crystal  system  functional  remark  electric quadrupole interaction constant C_Q(⁶⁷Zn) [MHz]
InGaZnO4 in a low-density amorphous state at 4.75 g/cm³  Zn atom (bonded to 4 O; 2.26 Å from the defect) at an O vacancy holding one H (charge -1; as H on metal; the missing O was bonded to 1 In, 1 Ga and 2 Zn; nearest metals Zn at 1.7 Å, Ga at 2.0 Å, Zn at 2.3 Å, In at 2.5 Å and Zn at 3.2 Å)  LAK on r2SCAN geometries  such values missed their lab check; a learned potential made the glass; it may ionize in a larger cell; metals trap two of the electrons, and in HSE06 such forms are almost never as stable as charge +1  21.0